Sr5P8 in C2/m, temperature: 600
functional: HSE
c-axis κ_l at T = 600 K obtained by solving the BTE at the HSE06 level: 1.17 W/(m K)